At the PBEsol0+SOC level, Ge1 N4 Sn1 Zn2 (I-4, No. 82) (under uniaxial strain of +1% in the [001] direction, other dimensions fixed) shows a calculated minimum vertical band gap of 2.561 eV.
At the PBE0 level, Au1 Cs1 O8 Se2 (P-1, No. 2) shows a calculated minimum vertical band gap of 4.603 eV.
At the M06-HF level, magnesium tetraphosphide (P21/c, No. 14) shows a calculated minimum vertical band gap of 5.296 eV.
According to TASK, Cd1 Hg1 Se2 (Pmn21, No. 31) has a calculated minimum vertical band gap of 0.796 eV.
At the r2SCAN level, Ba3 Hf1 O9 Ti1 Zr1 (P3m1, No. 156) (under biaxial strain of +1% in the (0001) plane) shows a calculated minimum vertical band gap of 3.114 eV.
At the r2SCAN+SOC level, Ag1 La1 Li2 P2 (P-3m1, No. 164) (-1.5% uniaxial deformation along [0001]) shows a calculated minimum vertical band gap of 0.735 eV.
According to HSE06, B2 Ge1 Mg1 N4 (I-42m, No. 121) (under uniaxial strain of +2.4% in the [100] direction, other dimensions fixed) has a calculated minimum vertical band gap of 4.352 eV.
According to TM, indium sulfide (C2/m, No. 12) (same cell size and shape as Sn2S3) has a calculated minimum vertical band gap of 1.258 eV. When unstrained In2S3 (β, I41/amd) is measured, the smallest direct gap is 2.03 eV (300 K, optical).